Computed values

the reaction Ir(CH2CHCHCH2)(Cp)* → Ir(cyclo[CCHCHCHCH])(CH2CHCHCH2)* + H* on Ir(100) was studied in harmonic transition-state theory on r2SCAN+rVV10//rev-vdW-DF2 (remark: the same calculation in rev-vdW-DF2 missed its lab check on barriers; an adsorbate's ring lies on the surface, and has nearly left its metal), where its log10 of the backward rate constant in s⁻¹ (300 °C, per site at unit coverages) equals -32.9. Within harmonic transition-state theory on optB88-vdW//rev-vdW-DF2, the reaction Pt(CH3)2(Cp)* → Pt(CH3)2* + (Cp)* on Pt(111) (remark: the same calculation in rev-vdW-DF2 missed its lab check on barriers) is found to have a log10 of the backward rate constant in s⁻¹ (300 °C, per site at unit coverages) of 6.4. Within harmonic transition-state theory on optB88-vdW//rev-vdW-DF2, SiH$_3$CH$_3$* → SiH$_2$CH$_3$* + H* on the Si-terminated Mo$_3$Si(110) surface with 7.4 CH$_3$/nm² preadsorbed (1.35 nm² cell) (remark: the same calculation in rev-vdW-DF2 missed its lab check on clean surfaces' barriers; the layer rearranges into a lower form than its reference; the layer has a lower arrangement that the search missed; the layer rearranges into a higher form than its reference, and a lower one may exist) is found to have a log10 of the backward rate constant in s⁻¹ (300 °C, per site at unit coverages) of 7.8. loss of CH$_3$CH(CH$_2$)CH$_3$ from Al(CH$_3$CH(CH$_2$)CH$_3$)2(EtCp)* to give Al(CH$_3$CH(CH$_2$)CH$_3$)(EtCp)* and CH$_3$CH(CH$_2$)CH$_3$* on the Al termination of NiAl(100) was studied in harmonic transition-state theory on RPBE//rev-vdW-DF2 (remark: an adsorbate's ring lies on the surface, and has nearly left its metal; no saddle was found on the path), where its log10 of the backward rate constant in s⁻¹ (300 °C, per site at unit coverages) equals 4.5.